Calculated properties

Calculations on the reaction C6H18NSi2* + H2O → SiMe3(NHSiMe3) + OH* at a full inhibitor layer of hexamethyldisilazane (bound by SiMe3(NHSiMe3) → Si2C6H18N* + ½ H2; 2.0 per nm²) on clean tungsten (110) surface (1.48 nm² surface unit cell) with optB88-vdW//r2SCAN+rVV10 (remark: r2SCAN+rVV10 missed its lab check on layers' densities and losses; a higher saddle may lie on the way; some of the layer's molecules broke further as it was packed) yield an ETS − E(separated reactants) of 0.03 eV.

Calculations on the reaction [C5H9O2]* + Ru(tmm)(CO)3 → [C5H9O2]Ru(tmm)(CO)2* + CO (Ru(tmm)(CO)3 = tricarbonyl(trimethylenemethane)ruthenium) at a full inhibitor layer of pivalic acid (bound by tBuCOOH → C5H9O2* + ½ H2; 3.8 per nm²) on clean ruthenium (0001) surface (1.57 nm² surface unit cell) with r2SCAN+rVV10 (remark: not checked against measurements; from a constrained structure, not a true saddle) yield an ETS − E(separated reactants) of 2.96 eV and a transition-state energy relative to the adsorbed state of 3.57 eV.

With HSE06-D3(BJ)//r2SCAN+rVV10, we obtain for the reaction Ru(EtCp)2 → C14H17Ru* + H* (by C-H scission, and then H2O leaves to the gas; Ru(EtCp)2 = bis(ethylcyclopentadienyl)ruthenium) at a full inhibitor layer of bis(dimethylamino)dimethylsilane (bound by SiMe2(NMe2)2 + H* → SiC4H12N* + C2H7N; 1.4 per nm²) on Cu₂O(100) slab with 5.6 bridge-bonded OH per nm² (native Cu oxide model) (1.43 nm² surface unit cell) (remark: not checked against measurements) an ETS − E(separated reactants) of 0.74 eV, a transition-state energy relative to the adsorbed state of 1.67 eV, a ΔETS, inhibited minus uninhibited surface, each at its best site of 0.29 eV, a reaction energy to the adsorbed products, relative to the separated reactants of 0.42 eV and an E(separated products) − E(separated reactants) of 1.23 eV.

With HSE06-D3(BJ)//r2SCAN+rVV10, we obtain for the reaction Mo(CO)6 → Mo(CO)5* + CO at a full inhibitor layer of bis(dimethylamino)dimethylsilane (bound by SiMe2(NMe2)2 + H* → SiC4H12N* + C2H7N; 2.1 per nm²) on amorphous SiO2 with 4.1 OH per nm² (1.45 nm² cell) (remark: not checked against measurements; one patch of a glass that a learned potential made; the slab has a lower form) an ETS − E(separated reactants) of 1.01 eV, a transition-state energy relative to the adsorbed state of 1.60 eV, a ΔETS, inhibited minus uninhibited surface, each at its best site of 0.75 eV, a reaction energy to the adsorbed products, relative to the separated reactants of 0.82 eV and an E(separated products) − E(separated reactants) of 0.94 eV.